Calculated properties

Ta<sub>2</sub>Mo<sub>2</sub>C<sub>3</sub> [P4/nmm] by r2SCAN -> calculated band-gap energy 0.00 eV
Ca<sub>2</sub>SnSiTe<sub>6</sub> [C2/m] by r2SCAN -> total magnetic moment per atom 0.00 μB/atom
BiCuVO<sub>6</sub> [Pc] by r2SCAN+rVV10 -> V/N 11.2 Å³/atom
PtHfTeSe<sub>6</sub> [P1] by r2SCAN -> crystal density 6.26 g/cm³, E<sub>hull</sub> (compound itself excluded from the hull) 18 meV/atom, energy of cohesion 3.93 eV per atom
NaMn<sub>2</sub>ScO<sub>4</sub> [R-3m] by r2SCAN+U -> V/N 12.4 Å³/atom
BiCuNi2O6 [P21/c] by r2SCAN+U+rVV10 -> E<sub>f</sub> -0.95 eV per atom
CeCoB4 [Cmmm], (221) surface by r2SCAN -> work function 3.40 eV
Ga<sub>3</sub>S<sub>7</sub> [Cc] by r2SCAN+rVV10 -> total magnetic moment per atom 0.00 μB/atom
LiMn<sub>2</sub>Ga [Fm-3m] by r2SCAN -> shear elastic modulus 55 GPa, modulus of elasticity 132 GPa
CuFeO(AsO4) [Pnma] by a test of r2SCAN's magnetic order (no splitting calculated) (remark: not an altermagnet) -> average altermagnetic spin splitting (HSE06) 0.000 eV
CdIn2SnAs4 [I-4], (100) surface by r2SCAN+rVV10 -> γ<sub>surf</sub> 0.77 J/m²
LaAlZrO<sub>5</sub> [Pbam] by r2SCAN -> calculated direct band gap 3.69 eV
Sr<sub>2</sub>NiO<sub>4</sub> [Fd-3m] by r2SCAN -> shear elastic modulus 41 GPa, modulus of elasticity 108 GPa
Ni2CoS6 [Pnnm] by r2SCAN -> total magnetic moment per atom 0.00 μB/atom
Ni<sub>2</sub>Sb<sub>2</sub>Se<sub>5</sub> [P2<sub>1</sub>/m] by r2SCAN+rVV10 -> maximum local moment m<sub>max</sub> 0.69 Bohr magnetons, μ<sub>0M</sub> 0.00 T, abs(P(E<sub>F</sub>)) 0.00 %, FM stabilisation energy against the most favourable competing order -12 meV per magnetic atom
AcAgS<sub>2</sub>(01-12) slab [R-3m] by r2SCAN+rVV10 -> γ<sub>surf</sub> 0.45 J/m²
Nb3V3S8 [Pmm2] by r2SCAN+rVV10 -> bulk modulus B<sub>0</sub> 100 GPa
Th<sub>2</sub>Fe<sub>2</sub>In(041) slab [Cmmm] by r2SCAN -> γ<sub>surf</sub> 1.21 J/m²
NiPd2F6 [P21/c] by r2SCAN+U -> total magnetic moment per atom 0.00 μB/atom
LaBiSbO<sub>6</sub> [P2<sub>1</sub>/c] by r2SCAN+rVV10 -> calculated direct band gap 2.28 eV
Ni2WO6 [P3] by r2SCAN+U -> total magnetic moment per atom 0.00 μB/atom
Zr<sub>6</sub>Ni<sub>18</sub>CuAl<sub>14</sub> [Pm-3] by r2SCAN -> V/N 13.4 Å³/atom
HfMnGe [P-62m] by r2SCAN -> total magnetic moment per atom 0.94 μB/atom
CaIr<sub>2</sub>O<sub>5</sub> [Pbam] by r2SCAN -> crystal density 9.29 g/cm³, E<sub>hull</sub> (compound itself excluded from the hull) 62 meV/atom, energy of cohesion 5.30 eV per atom, N(E<sub>F</sub>) 0.35 per eV per atom